Computed values

Compound, System, Method, Remark, Quadrupole coupling C_Q of ¹⁷O [MHz]
InGaZnO4 in a low-density amorphous state at 4.75 g/cm³, "O atom (bonded to 2 In and 2 Zn; 3.78 Å from the defect) at an O vacancy holding one H (charge +1; as H on metal; the missing O was bonded to 2 In and 1 Ga; nearest metals Ga at 1.8 Å, In at 2.3 Å, In at 2.4 Å, Ga at 3.3 Å and Zn at 3.4 Å)", LAK on r2SCAN geometries, such values missed their lab check; a learned potential made the glass, 3.86